First-principles data

r2SCAN predicts that NaZn₂As₂H (P3m1, trigonal) has a volumetric mass density of 4.55 g cm⁻³.

r2SCAN+rVV10 predicts that InBr2 (Pnna) has a volumetric mass density of 4.40 g cm⁻³, a formation energy ΔEcp relative to the most competing phases of 29 meV/atom and an E_coh of 2.76 eV per atom. In experiments on InBr2 (Pnna), the density is 4.22 g/cm³ (orthorhombic, 298 K).

PBEsol predicts that Al₆Si₄Sb (R3̄c, rhombohedral) has a volumetric mass density of 3.42 g cm⁻³ and a density of states at the Fermi level of 0.45 per eV per atom.

r2SCAN gives TlCu₂S₂ (I4/mmm, tetragonal) a volumetric mass density of 6.80 g cm⁻³, a formation energy ΔEcp relative to the most competing phases of -10 meV/atom and a density of states at the Fermi level of 0.51 per eV per atom.

r2SCAN predicts that LuTiNbO6 (P3) has a volumetric mass density of 6.28 g cm⁻³, a formation energy ΔEcp relative to the most competing phases of 46 meV/atom and an E_coh of 6.96 eV per atom.

r2SCAN+rVV10 gives thallium calcium bromide (Cmcm, orthorhombic) a volumetric mass density of 5.07 g cm⁻³, a formation energy ΔEcp relative to the most competing phases of -22 meV/atom and an E_coh of 3.59 eV per atom.

PBEsol gives Cs₃PtC₂ (P3̄1m, trigonal) a volumetric mass density of 4.75 g cm⁻³ and a density of states at the Fermi level of 0.22 per eV per atom.

r2SCAN predicts that Sr₂BeTiO₅ (Imma, orthorhombic) has a volumetric mass density of 4.87 g cm⁻³, a formation energy ΔEcp relative to the most competing phases of 59 meV/atom and an E_coh of 6.12 eV per atom.

r2SCAN+rVV10 predicts that RbAsCl₆ (R3̄, rhombohedral) has a volumetric mass density of 3.01 g cm⁻³, a formation energy ΔEcp relative to the most competing phases of 21 meV/atom and an E_coh of 2.58 eV per atom.

r2SCAN predicts that NaMgBi (P6₃mc, hexagonal) has a volumetric mass density of 5.09 g cm⁻³, a formation energy ΔEcp relative to the most competing phases of 39 meV/atom and an E_coh of 2.19 eV per atom.

PBE predicts that KN3 (R-3m) has a volumetric mass density of 1.58 g cm⁻³, a formation energy ΔEcp relative to the most competing phases of -73 meV/atom and an E_coh of 4.31 eV per atom. When KN3 (body-centred tetragonal, I4/mcm) is measured, the density is 2.04 g/cm³.

r2SCAN predicts that Rb3Lu2(AsO4)3 (Ia-3d) has a volumetric mass density of 5.65 g cm⁻³ and an E_coh of 4.92 eV per atom.